Simulation summary

With RPBE//rev-vdW-DF2, we obtain for the CH$_3$C(O)$_2$CHC(CH$_3$)O + O → CH$_3$C(O)$_2$CHC(CH$_2$)O + OH reaction with all species adsorbed on Ru(10$\bar{1}$5) (remark: not checked against measurements) a reaction energy with each species adsorbed separately of -0.18 eV.
Calculations on Si(NCO)4 adsorbed on a-SiO$_2$ (4.1 OH/nm²) (cell footprint 1.45 nm²) with transition-state theory on HSE06-D3(BJ)//r²SCAN+rVV10 (remark: not checked against measurements; one patch of a glass that a learned potential made; the reference surface relaxed to a lower form; the slab has a lower form) yield an Arrhenius activation energy of molecular desorption at 250 °C of 1.09 eV, a 150 °C rate constant for desorption as the intact molecule, as log10(k/s⁻¹) of 6.9, a 250 °C rate constant for desorption as the intact molecule, as log10(k/s⁻¹) of 9.4, a 350 °C rate constant for desorption as the intact molecule, as log10(k/s⁻¹) of 11.0 and a 450 °C rate constant for desorption as the intact molecule, as log10(k/s⁻¹) of 12.2.
Calculations on Mg-Ti co-doped wurtzite AlN with 8.33% Mg and 8.33% Ti on the cation sites (film orientation (0001), -3% biaxial strain, Al$_{40}$Mg$_4$Ti$_4$N$_{48}$ simulation cell, one quasi-random structure) with r2SCAN meta-GGA (remark: the same calculation in r2SCAN+rVV10 missed its lab check) yield an ε∞ (E ⊥ c) of 4.52 and an extraordinary component of the high-frequency dielectric tensor, E ∥ c of 4.87.
With scalar-relativistic Hartree-Fock, we obtain for an isolated neutral Cu–Hg atom pair (most stable electronic state found, E = 0 for the dissociated atoms) (remark: not checked against measurements) an interatomic potential at 0.35 Å of 8121.7 eV, an interatomic potential at 0.4 Å of 5542.5 eV, an interatomic potential at 0.45 Å of 3914.2 eV, an interatomic potential at 0.5 Å of 2819.4 eV, an interatomic potential at 0.6 Å of 1485.8 eV and an interatomic potential at 0.7 Å of 820.7 eV.
Calculations on Y- and Ta-codoped o-Hf$_{0.5}$Zr$_{0.5}$O$_2$ (Pca2₁), Y at 3.12% and Ta at 3.12% of the cation sublattice (mechanically free, single Hf$_{15}$Zr$_{15}$YTaO$_{64}$ SQS, monodomain, long axis as 1, polarization as 3, sign of P taken from the fluorite reference) with HSE06 hybrid DFT (remark: not checked against measurements) yield a C$_{44}$ of 93 GPa, a C$_{55}$ of 85 GPa and a C$_{66}$ of 127 GPa.
With r²SCAN-D4//ωB97X-D3(BJ), we obtain for the gas-phase conversion of CrO$_2$Cl$_2$ to CrO$_2$(SiH$_3$)Cl via silylation by SiH$_4$ with release of HCl (remark: not checked against measurements; a species has a lower, rearranged form) a ΔH$_r$(T = 298 K) of 70.6 kJ mol⁻¹.
Calculations on the aqueous cleavage of the Si-O bond of Si(CH3)2(CH2OC(O)(C(CH3)(=CH2)))-OCH3 by acid hydrolysis with H3O⁺ (3 additional explicit water molecules, 1 M etchant, associative mechanism) with r²SCAN-D4/SMD//B3LYP-D4 (remark: this method missed its lab check; the change with temperature is unreliable) yield a log10 of the pseudo-first-order Eyring rate constant per bond in s⁻¹ at 80 °C and 1 mol/L etchant of 2.7 and a log10 of the pseudo-first-order Eyring rate constant per bond in s⁻¹ at 160 °C and 1 mol/L etchant of 2.6.
With ωB97X-D3(BJ), we obtain for gaseous AsOCl3⁺ (doublet, cation of: trichlorooxoarsenic) an As partial atomic charge (Hirshfeld) of 0.60 e, an O partial atomic charge (Hirshfeld) of -0.03 e, an algebraically smallest Hirshfeld charge of an individual chlorine atom of 0.14 e, a maximum Cl partial atomic charge (Hirshfeld) of 0.15 e, a Hirshfeld spin population on the As atom of 0.04 and a Hirshfeld spin population on the O atom of 0.91.
Calculations on the gas-phase dissociative ionization e⁻ + SiCl2(NH2)2 → SiCl(NH2)2⁺ + Cl + 2 e⁻ with ωB97M-V//ωB97X-D3(BJ) (remark: not checked against measurements) yield a thermochemical onset at 0 K of 11.09 eV.
With r²SCAN+rVV10, we obtain for a C atom (bonded to 2 O and C) of intact adsorbed acetic acid on bare (111)-oriented rhodium surface (adsorbate coverage of 1.01 per nm²) a shortest C-O bond distance of 1.24 Å, a maximum C–O bond length of 1.31 Å, a carbon–carbon bond length of 1.49 Å and a vertical distance above the highest heavy atom of the adsorbate-free surface of 3.1 Å.
Calculations on a Ga atom (bonded to 4 N at 1.89 to 2.33 Å and 1 H at 1.94 Å; bonded to the added H; 1.7 Å into the Al0.25Ga0.75N from the interface at the N face (000-1) of GaN) at interstitial H (charge +1; 0.2 Å into the GaN from the interface at the N face (000-1) of GaN) in a stack of Al$_{0.25}$Ga$_{0.75}$N coherently grown on (0001)-oriented GaN with HSE06 ΔSCF (remark: atoms' shifts narrowly missed their lab check; one small model of the interface; the alloy is an ordered stand-in) yield a Ga 2p core-level shift (CLS) referenced to the same atom in the defect-free cell of 1.15 eV.
Calculations on the aqueous conversion of [Sb(C6H6O7)(OH)] (distorted seesaw, singlet, ligand bound by 1 alcohol O and 2 carboxyl O, protonated at carboxyl O ×2) to [Sb(C6H5O7)(H2O)] (seesaw, singlet, ligand bound by 1 alcohol O and 2 carboxyl O, protonated at carboxyl O) (balanced by liquid water; ligand, in any protonation state: citrate) with ωB97M-V/SMD//B3LYP-D4 with no outer waters (remark: not checked against measurements) yield a standard Gibbs energy difference (products − reactants) at 25 °C of 8.4 kJ mol⁻¹.
Calculations on Co$_{Zn}$ in wurtzite ZnO (charge +1, spin 2, about Cs symmetry, nucleus: Zn with 4 O at 1.96 to 2.03 Å, 3.23 Å from the atom with the most spin, mean of 2 alike) with r²SCAN on HSE06 geometries (remark: the isotropic part lacks core polarization) yield an isotropic hyperfine coupling constant of ⁶⁷Zn of -0.48 MHz and a b(⁶⁷Zn) (hyperfine convention A∥ = a + 2b) of 0.26 MHz.
Calculations on hydrolytic Si-O cleavage of SiF$_3$-OB(OH)$_2$ (a cluster representing borosilicate glass) by liquid water (model with 3 extra explicit waters, reacting associatively in pure water) with PBE0-D3(BJ)/SMD//B3LYP-D4 (remark: this method missed its lab check) yield a ΔG$_{PC}$ relative to isolated reactants (T = 25 °C) of -1.9 kJ mol⁻¹.
Calculations on B-doped Ge (Fd-3m, 8.1×10²⁰ cm⁻³, 1.85 at.% substitutional B) (periodically doped with neutral impurities, r2SCAN cell parameters from before doping, excluding SOC, CB edge read at the L point) with LAK on r²SCAN geometries (remark: not checked against measurements) yield a Fermi level penetration into the valence band (rigid bands of the pure host, same hole density) of 0.358 eV and a D(E$_F$) for rigid bands of the pure host at matched hole density of 3.8e+21 per eV per cm³.
With transition-state theory on rev-vdW-DF2//r²SCAN+rVV10, we obtain for the reaction MoO2Cl2 → MoOCl2* + O* at a full inhibitor layer of butanal (bound by butanal → C4H7O* + ½ H2; 5.9 per nm²), less one molecule per cell, on Mo (110), bare (1.54 nm² supercell, gas pressure 10 Pa) (remark: not checked against measurements; a higher saddle may lie on the way; the adsorbed precursor is ionized, so this holds only at about one per cell; the inhibitors move aside, over an unknown barrier; with estimated vibrations) a log10 of the net rate per site in s⁻¹ at 250 °C, ignoring competing reactions of 4.2, a log10 of the net rate per site in s⁻¹ at 400 °C, ignoring competing reactions of 4.2 and a log10 of the net rate per site in s⁻¹ at 550 °C, ignoring competing reactions of 2.2.
Calculations on the reaction N-H* + HfI4 → N-HfI3* + HI at a full inhibitor layer of acetic acid (bound by AcOH + NH2* → C2H3O2* + NH3; 4.3 per nm²), less one molecule per cell, on amorphous Si$_3$N$_4$ with 4.3×10¹⁴ cm⁻² NH$_2$ and 4.3×10¹⁴ cm⁻² NH (1.16 nm² supercell, gas pressure 10 Pa) with transition-state theory on rev-vdW-DF2//r²SCAN+rVV10 (remark: not checked against measurements; its edge-sharing tetrahedra may be unusually reactive; one patch of a glass that a learned potential made; the slab has a lower form; with estimated vibrations) yield an activation energy of the reaction from the adsorbed state, from the local Arrhenius slope at 250 °C of 1.60 eV, a common logarithm of the forward reaction rate coefficient (per second, from the adsorbed state) at 250 °C of -2.3 and a decadic logarithm of the reaction probability per incident molecule at 250 °C of -6.7.
Calculations on gaseous HfOI2⁻ (doublet, anion of: diiodooxohafnium) with ωB97X-D3(BJ) yield a harm. freq. (mode 1/6, ascending) of 19 1/cm, a harm. freq. (mode 2/6, ascending) of 42 1/cm, a harm. freq. (mode 3/6, ascending) of 142 1/cm, a harm. freq. (mode 4/6, ascending) of 147 1/cm, a harm. freq. (mode 5/6, ascending) of 215 1/cm and a harm. freq. (mode 6/6, ascending) of 902 1/cm.
Calculations on SiMe2(NMe2)2 adsorbed on fluorinated monoclinic HfO2(-111), with 18.3 F per nm² (associative (non-dissociative) adsorption at 0.76 nm⁻²) with r²SCAN+rVV10 (remark: the surface is metastable, as it has a lower form; a bond of the surface opens) yield a net charge of the adsorbed species by Bader partitioning of 0.31 e and a ΔE$_{vac}$ on adsorption of -2.73 eV.
With HSE06 ΔSCF on r²SCAN+rVV10 geometries, we obtain for an O atom (in C3H9HfO3; bonded to C and Hf; one of 3 alike) of the adsorbed product of the step Si-H* + Hf(OMe)4 → Si-Hf(OMe)3* + MeOH on H–Si(100)(2×1) with one Si–H bond per dimer atom (adsorbate coverage of 0.85 per nm²) (remark: not checked against measurements; the product may have lower forms) an O 1s core-level shift (CLS) from the O with bonded neighbors C and Hf in an isolated Hf(OMe)4 molecule of -0.22 eV.
Calculations on the aqueous conversion of [Al(C2H6O7P2)(H2O)5]⁺ (octahedral, singlet, ligand bound by 1 phosphoryl O, protonated at alcohol O and phosphoryl O ×2) to [Al(C2H6O7P2)(H2O)4]⁺ (octahedral, singlet, ligand bound by 2 phosphoryl O, protonated at alcohol O and phosphoryl O ×2) (balanced by liquid water; ligand, in any protonation state: 1-hydroxyethane-1,1-diphosphonate) with LC-ωPBE-D3(BJ)/SMD//B3LYP-D4 with no outer waters (remark: not checked against measurements) yield a standard Gibbs energy difference (products − reactants) at 25 °C of -17.8 kJ mol⁻¹.
Calculations on chlorine substituted for silicon at the (114)[1$\bar{1}$0] symmetrical tilt grain boundary in C11b-structured WSi$_2$ (Si substitutional site, 1.9 Å off the boundary plane, 1 solute/0.82 nm²) with r2SCAN meta-GGA (remark: not checked against measurements) yield a segregation energy relative to a substitutional site in bulk WSi$_2$ (negative = favorable segregation) of -1.13 eV.
Calculations on an O atom (bonded to 3 In and 1 Zn at 2.03 to 2.24 Å) in non-crystalline In–Ga–Zn oxide with [In]:[Ga]:[Zn] = 5:1:6 (quenched sample no. 3, free of defects) with r2SCAN meta-GGA (remark: such values missed their lab check; a learned potential made the glass) yield a C_Q (e²qQ/h) of ¹⁷O of 0.66 MHz and a quadrupolar asymmetry parameter η$_Q$ of 0.75.
With a collision-limit estimate on ωB97M-V//PBE0-D3(BJ), we obtain for the gas-phase reaction FeCpCl(CO)2 → FeCp(CO)2 + Cl (remark: not checked against measurements) an upper bound on log10(k∞/s⁻¹) at 200 °C of -15.6, an upper bound on log10(k∞/s⁻¹) at 300 °C of -9.9 and an upper bound on log10(k∞/s⁻¹) at 400 °C of -5.9.